DFT results

Compound & Symmetry & System & Method & Result \\
\hline
intermetallic Ca$_{3}$Ag & P-6m2, No. 187 & - & BEEF-vdW & bulk modulus B$_{0}$ 20 GPa \\
Zn$_{3}$HfTi$_{2}$N$_{6}$ (zinc hafnium titanium nitride) & C2/m, No. 12 & - & r2SCAN meta-GGA & lowest zone-center optical phonon frequency (negative if imaginary) -128.5 1/cm \\
intermetallic BaLa$_{2}$Ca$_{3}$ & P4/mmm, No. 123 & - & optB88-vdW & mean density of states in a window of roughly ±0.4 eV centred on E$_{F}$ 1.411 states/eV per atom \\
TeS2 & C2 & +6.75% shear strain between [001] and [010] & M05-2X & calculated direct gap E$_{g}$,dir 4.796 eV \\